DFT results

According to r2SCAN, a neutral In-site vacancy (V(In)) in AlInMgO4 in Imma (28 atoms per supercell) has a net spin moment of the cell of 3 μB and a largest spin moment on one atom of 0.446 μB.
At the HSE06 level, neutral antisite Sb on the In sublattice (Sb(In)) in InSb (32 atoms per supercell) shows a net spin moment of the cell of 0.000 μB and a largest spin moment on one atom of 0.000 μB.
According to PBE, a neutral Si-site vacancy (V(Si)) (site 2 of 2) in ZrHfSi2O8 in Pm (24 atoms per supercell) (remark: doubtful) has a net spin moment of the cell of 4 μB.
According to LDA, Bi replacing Sn (Bi(Sn)) in a sheet of SnSe2 (doped with 25% bismuth) (remark: doubtful) has a net spin moment of the cell of 0.124 μB and a largest spin moment on one atom of 0.021 μB.
At the r2SCAN level, a neutral Sb vacancy (site 2 of 2) in Al3As2Sb in P3m1 (36-atom cell) (remark: doubtful: the moment doesn't fit the electron count, so bands are partly filled on this k-mesh) shows a net spin moment of the cell of 0.896 μB and a largest spin moment on one atom of 0.069 μB.
At the PBEsol level, N replacing O (N(O)) in alpha-quartz GeO2 (doped with 16.7% nitrogen) shows a net spin moment of the cell of 1 μB.
According to r2SCAN, a neutral Zr-site vacancy (V(Zr)) in a sheet of TiZr2Se6 (36 atoms per supercell) (remark: doubtful: the moment doesn't fit the electron count, so bands are partly filled on this k-mesh) has a net spin moment of the cell of 1.635 μB and a largest spin moment on one atom of 0.175 μB.
At the AM05 level, a neutral Al-site vacancy (V(Al)) (3-fold site) in Al2Se3 in R3 (30 atoms per supercell) (remark: doubtful) shows a net spin moment of the cell of 0.001 μB and a largest spin moment on one atom of 0.000 μB.